Q: What does HSE06, of the electrons alone, at long wavelengths give for the potassium terbium palladium oxide KTbPdO3 in C2/m?
A: The optical birefringence is 0.307 and the real part of the refractive index is 2.066.

Q: What does r²SCAN0, of the electrons alone, at long wavelengths give for LuMoO4 in P-1?
A: The optical birefringence is 0.441 and the real part of the refractive index is 2.156.

Task: estimate the r²SCANh, of the electrons alone, at long wavelengths result for La4As2O9 in P1.
Answer: optical birefringence 0.044 and real part of the refractive index 1.814

Q: What does r²SCANh, of the electrons alone, at long wavelengths give for the lead titanium oxide PbTi3O7 in P21/m?
A: The optical birefringence is 0.079 and the real part of the refractive index is 2.357.